Compound	Space group	Case	Theory	Remark	Result
InIrNSr₂	No. 123	-	DFT (r2SCAN)	-	electric field gradient V_zz at Ir -48.4 ×10²¹ V/m²; Ir-site field-gradient asymmetry parameter 0.00
BrI₂Ir	No. 12	-	r²SCAN+rVV10	-	electric field gradient V_zz at Ir 4.34 ×10²¹ V/m²; Ir-site field-gradient asymmetry parameter 0.57; magnitude of the Ir quadrupole coupling constant 85.6 MHz; maximum iridium nuclear quadrupole resonance (NQR) frequency 45.0 MHz
wolframite-type MnReO4	P2/c	-	DFT (r2SCAN)	-	θ_CW -93 K
CuFeNi₃	No. 11	-	r²SCAN + spin-orbit coupling	-	magnetic anisotropy constant K 0.088 MJ/m³; magnetic anisotropy energy (MAE) 0.0076 meV per magnetic atom
BaSr3Mg2	P4/mmm	-	DFT (r2SCAN)	-	Ba 5d PDOS at E_F (states/eV/Ba atom) 0.47; Sr 4d PDOS at E_F (states/eV/Sr atom) 0.66
Be(0001) on LaOBr(001) (matlockite structure)	-	-	r²SCAN+rVV10	-	film–substrate separation 3.56 Å
Mn4Co3	R-3	-	r²SCAN + spin-orbit coupling	-	m_orb(Co) for M ∥ c 0.038 Bohr magnetons; m_L(Co) with spins along the a direction 0.037 Bohr magnetons
Mn₄MoTi₃	No. 123	-	r²SCAN + spin-orbit coupling	-	magnetic anisotropy constant K -0.054 MJ/m³; magnetic anisotropy energy (MAE) -0.018 meV per magnetic atom
Ni₃(PO₄)₂·8H₂O	No. 12	at a temperature of 300 K	r²SCAN+U+rVV10	-	heat-capacity-weighted relative anharmonic linewidth (% of phonon frequency) 2.0
cubic ZrO₂ (111) grown on 6H SiC (0001)B	-	-	r²SCAN+rVV10 with HSE06 band edges	-	valence band step from SiC to ZrO₂ -4.00 eV; conduction band step from SiC to ZrO₂ -1.92 eV
GaN with an amorphous Nb₀.₆Si₀.₄O₂.₃ overlayer	-	-	DFT (r2SCAN)	a learned potential made the glass	dielectric film density 3.179 g/cc; optical dielectric constant of the insulator 3.194
CsVO3	Pbcm	on the r2SCAN structure	evGW0	-	calculated lowest direct bandgap 6.06 eV
Mn₃O₈Pt	No. 166	-	r²SCAN + spin-orbit coupling	-	m_orb(Mn) for M ∥ c -0.017 Bohr magnetons
majindeite (Mg₂Mo₃O₈)	-	N-on-O substitution, Wyckoff site 2a, (x, y, z) = (0, 0, 0.05), atomic chemical potentials minimizing the defect formation energy	r²SCAN with HSE06 band edges	-	formation energy in the 0 charge state with the Fermi level at the valence band maximum 1.44 eV
ZnInGaO4	Cmcm	Mn on Zn's site, in the growth that favours it most	r²SCAN with HSE06 band edges	-	ΔH_f (E_F = E_VBM + E_g/2) -0.01 eV
tetragonal erbium digermanate	-	Sb-on-Ge substitution, in the growth environment that most promotes this defect	r²SCAN with HSE06 band edges	further charges may be stable	formation energy in the +1 charge state with the Fermi level at the valence band maximum -2.02 eV; formation energy in the 0 charge state with the Fermi level at the valence band maximum 1.76 eV; formation energy in the -1 charge state with the Fermi level at the valence band maximum 5.41 eV
Ca2PtCu4Ge3	P-4m2	-	DFT (r2SCAN)	-	electric field gradient V_zz at Pt 5.89 ×10²¹ V/m²; Pt-site field-gradient asymmetry parameter 0.00
Ti2VAl	Cmcm	-	DFT (r2SCAN)	-	spin-wave exchange stiffness D 1080 meV Å²; exchange stiffness 13 pJ/m
AlB₂Ir₅Y₂	No. 127	-	DFT (r2SCAN)	-	magnitude of the B quadrupole coupling constant 0.173 MHz; maximum boron nuclear quadrupole resonance (NQR) frequency 0.097 MHz
1L-GaSe contacted by 1T-TaSe₂	-	-	r²SCAN+rVV10	-	change in vacuum level upon adsorption of the 2D material -0.155 eV
BiCa₂GaO₆	No. 14	holes	HSE06 + spin-orbit coupling	-	maximum power factor per unit relaxation time (PF/τ) at 300 K 24 ×10¹⁰ W/(m K² s); maximum power factor per unit relaxation time (PF/τ) at 600 K 29 ×10¹⁰ W/(m K² s); maximum power factor per unit relaxation time (PF/τ) at 900 K 27 ×10¹⁰ W/(m K² s)
LaNiPt₂	No. 166	-	DFT (r2SCAN)	-	electric field gradient V_zz at Pt -26.5 ×10²¹ V/m²; Pt-site field-gradient asymmetry parameter 0.15
Nb2O(PO4)2	Cmce	-	r²SCAN shifted to the HSE06 gap	-	direct absorption coefficient at 589 nm 34 per μm
ordered Mg₀.₂₅Zn₀.₇₅O	No. 8	Zn self-interstitial, in the growth environment that most promotes this defect	r²SCAN with HSE06 band edges	further charges may be stable	formation energy in the +1 charge state with the Fermi level at the valence band maximum 0.83 eV
Al₂Fe₅Zn	No. 139	-	r²SCAN + spin-orbit coupling	-	magnetic anisotropy constant K 0.53 MJ/m³; magnetic anisotropy energy (MAE) 0.066 meV per magnetic atom; magnetic anisotropy field H_K 0.95 T; magnetic hardness parameter 0.58; theoretical maximum energy product 394 kJ/m³
orthorhombic lanthanum indium oxide	-	In-on-La antisite, in the growth environment that most promotes this defect	r²SCAN with HSE06 band edges	-	formation energy in the +1 charge state with the Fermi level at the valence band maximum 0.50 eV; formation energy in the 0 charge state with the Fermi level at the valence band maximum 0.98 eV
KAlP4O12	C2/m	at 300 K	DFT (r2SCAN)	-	lattice thermal conductivity along the a axis 2.4 W/m·K; lattice contribution to the b-axis thermal conductivity 1.3 W/m·K; lattice thermal conductivity along the c axis 2.5 W/m·K
MnSe₃V	No. 11	-	DFT (r2SCAN)	-	net magnetization 1.20 μ_B/atom
cubic ZrO₂ (110) on LaYO₃ (001)	-	-	r²SCAN+rVV10	-	interface dipole potential 0.61 eV
Br₆TiU	No. 12	-	r²SCAN+U+rVV10 shifted to the HSE06 gap	-	index of refraction at 589 nm 1.39
Fe₂NiPt₃	No. 65	-	DFT (r2SCAN)	-	spectral width of the indefinite-permittivity range 0.00 eV
NiPd₆Pt₂	No. 12	-	DFT (r2SCAN)	-	mean Bader basin volume V_Bader of Ni 11.2 Å³; mean Bader basin volume V_Bader of Pd 14.7 Å³; mean Bader basin volume V_Bader of Pt 16.3 Å³